Task: estimate the transition-state theory on rev-vdW-DF2//r2SCAN+rVV10 result for the reaction C5H7O2* + H2O → Hacac + OH* at a full inhibitor layer of acetylacetone (enol) (bound by Hacac + OH* → C5H7O2* + H2O; 3.3 per nm²) on non-crystalline HfO<sub>2</sub> with 6.7 surface OH groups per square nanometer (1.19 nm² cell, gas at 10 Pa) (remark: r2SCAN+rVV10 missed its lab check on layers' densities and losses; a lower path may exist; one patch of a glass that a learned potential made; the loss may only thin the layer; the saddle may be that of another motion).
Answer: log10 of the net rate per site in s⁻¹ at 150 °C, ignoring competing reactions -13.6, log10 of the net rate per site in s⁻¹ at 250 °C, ignoring competing reactions -10.9, log10 of the net rate per site in s⁻¹ at 350 °C, ignoring competing reactions -8.9 and log10 of the net rate per site in s⁻¹ at 450 °C, ignoring competing reactions -7.5

Task: estimate the transition-state theory on r2SCAN+rVV10 result for the reaction Mo(cht)(CO)3 → Mo(cht)(CO)2* + CO* (Mo(cht)(CO)3 = tricarbonyl(cycloheptatriene)molybdenum) at a full inhibitor layer of trimethoxy(propyl)silane (bound by Si(nPr)(OMe)3 → SiC5H13O2* + CH3O*; 1.7 per nm²) on clean TiN (100) facet (1.78 nm² cell, gas at 10 Pa) (remark: not checked against measurements; the product can fall back, so it assumes a further step that takes 1 s; the top may be a constrained point on the way into the layer; with estimated vibrations).
Answer: log10 of the net rate per site in s⁻¹ at 150 °C, ignoring competing reactions -15.5, log10 of the net rate per site in s⁻¹ at 250 °C, ignoring competing reactions -15.5 and log10 of the net rate per site in s⁻¹ at 350 °C, ignoring competing reactions -15.4

Task: estimate the transition-state theory on rev-vdW-DF2//r2SCAN+rVV10 result for the reaction O-[C3H9Si]* + Ru(acac)2(CO)2 → O-Ru(acac)(CO)2* + [C3H9Si]acac (Ru(acac)2(CO)2 = bis(acetylacetonato)dicarbonylruthenium) at a full inhibitor layer of (dimethylamino)trimethylsilane (bound by SiMe3(NMe2) + H* → SiC3H9* + C2H7N; 2.8 per nm²), less one molecule per cell, on amorphous SiO2 with 4.1 OH per nm² (1.45 nm² cell, gas at 10 Pa) (remark: not checked against measurements; a higher saddle may lie on the way; crowded by its periodic images; one patch of a glass that a learned potential made; the slab has a lower form; with estimated vibrations).
Answer: log10 of the net rate per site in s⁻¹ at 150 °C, ignoring competing reactions -34.6, log10 of the net rate per site in s⁻¹ at 250 °C, ignoring competing reactions -28.7 and log10 of the net rate per site in s⁻¹ at 350 °C, ignoring competing reactions -24.7

Task: estimate the r2SCAN+rVV10 result for the reaction Ru(tmm)(CO)3 → Ru(tmm)(CO)3* (between the inhibitors; Ru(tmm)(CO)3 = tricarbonyl(trimethylenemethane)ruthenium) at a full inhibitor layer of (dimethylamino)dimethyl(octyl)silane (bound by SiMe2(nOct)(NMe2) → SiC12H28N* + ½ H2; 1.9 per nm²), less one molecule per cell, on bare Ru(0001) (1.57 nm² cell) (remark: not checked against measurements; the reference layer relaxed to a lower form; the top may be a constrained point on the way into the layer).
Answer: ΔE<sub>TS</sub> (vs. separated reactants) -0.41 eV and activation barrier from the adsorbed state 0.09 eV

Q: What does transition-state theory on optB88-vdW//r2SCAN+rVV10 give for (ethylcyclopentadienyl)(pyrrolyl)ruthenium adsorbed on a full inhibitor layer of aniline (bound by aniline → C6H6N* + ½ H2; 5.4 per nm²) on clean Cu(111) surface (1.48 nm² cell, gas at 10 Pa) (remark: not checked against measurements; with estimated vibrations)?
A: The log10 of the equilibrium site occupancy (fraction of sites) by the intact molecule at 250 °C, neglecting reactions is -8.4.

Q: What does r2SCAN+rVV10 give for MoF6 adsorbed on a full inhibitor layer of (dimethylamino)trimethylsilane (bound by SiMe3(NMe2) → SiC5H14N* + ½ H2; 2.0 per nm²), less one molecule per cell, on clean W(110) surface (1.48 nm² cell)?
A: The closest F···W contact, F of the molecule to W of the surface is 2.07 angstrom, the precursor Mo height above the top non-hydrogen atom of the undisturbed layer is -1.4 angstrom and the net Bader charge on the adsorbed molecule is -1.70 e.